Mg₂IrPtCu₄ in I4/mmm by r2SCAN meta-GGA -> V/N 13.4 Å^3/atom